DFT results

r2SCAN+U run on lithium nickel vanadate (LiNiVO₄) (P4₁22, #91) finished: shear modulus G = 73 GPa, tensile modulus = 185 GPa
HSE06+D3 run on BaPdS₂ (Cmcm, #63) finished: calculated smallest valence-to-conduction band separation at the same k-point = 1.12 eV, mass density = 5.26 g/cc, formation energy ΔE_cp relative to the most competing phases = 22 meV per atom
Meep, on r2SCAN+rVV10 run on C₂NY₆ (C2/m, #12) finished: wire-grid PER at 248 nm = 20.5 dB, wire-grid polarizer transmittance at 248 nm = 45 %
r2SCAN+rVV10 run on HgNa₂Pb (001) surface (Cmcm, #63) finished: E_surf = 0.46 J/m^2
HSE run on Ca2Nb2O7 (P-1), temperature: 300 finished: lattice contribution to the thermal conductivity at 300 K, maximum over all directions (Boltzmann transport, HSE06) = 3.06 W m⁻¹ K⁻¹, isotopically pure mean κ_L at 300 K (HSE06, BTE) = 2.57 W m⁻¹ K⁻¹, HSE06-BTE ratio of four-phonon to total scattering for heat-conducting modes at T = 300 K = 9.2 %, mean free path above which phonons carry half of the heat at 300 K (Boltzmann transport, HSE06) = 16.3 nm, HSE06 lattice thermal conductivity in the a direction at 300 K from the phonon BTE = 2.59 W m⁻¹ K⁻¹, lattice thermal conductivity along the b axis at 300 K from the Boltzmann transport equation with HSE06 = 2.70 W m⁻¹ K⁻¹
r²SCAN run on In₂Pd₅ (Ibam, #72) finished: bandwidth of hyperbolic dispersion = 0.00 eV, C* (CIE L*C*h) = 5, lightness L* = 81, CIELAB red–green component = 1, color coordinate b* = 5, minimum plasma energy over polarizations = 5.08 eV
strained cells' levels (r2SCAN, without spin-orbit coupling) run on ilmenite NaBiO3 (R-3) finished: DP constant for holes = 1.6 eV
r²SCAN run on Ta₈W (I4/mmm, #139) finished: V/N = 17.7 Å³/atom